According to LDA, a Sc2RuIr(110) slab (Fm-3m) (film 4.5 angstroms in thickness) has a density of states within about 0.2 eV of the Fermi level of 1.173 states/eV per atom.